Calculated properties

Q: What does r2SCAN+rVV10 give for a neutral O atom on P's site in clean InP(001)-2×4 with mixed dimers (2.77 nm² cell) (remark: this method missed its lab check; includes a rearrangement of the surface)?
A: The segregation energy from the seventh atomic layer to the top atomic layer (negative if favourable) is -0.55 eV.

Q: What does rev-vdW-DF2//r2SCAN+rVV10 give for a neutral Sb atom on As's site in clean InAs(001) beta2(2x4) (slab model with a 2.96 nm² lateral cell) (remark: r2SCAN+rVV10 missed its lab check)?
A: The segregation energy from the seventh atomic layer to the top atomic layer (negative if favourable) is -0.35 eV, the segregation energy from the seventh atomic layer to the third atomic layer (a fourfold site) (negative if favourable) is -0.24 eV, the segregation energy from the seventh atomic layer to the third atomic layer (a threefold site next to one anion) (negative if favourable) is -0.38 eV and the segregation energy from the seventh atomic layer to the fifth atomic layer (negative if favourable) is -0.11 eV.